Simulation summary

| crystal | symmetry | functional | mean Bader effective charge QB of Ta [e] | mean Bader effective charge QB of V [e] | mean Bader effective charge QB of Rh [e] | mean Bader effective charge QB of Ir [e] |
|---|---|---|---|---|---|---|
| TaVRhIr | I-4m2, no. 119 | DFT (r2SCAN) | 1.36 | 1.09 | -0.93 | -1.52 |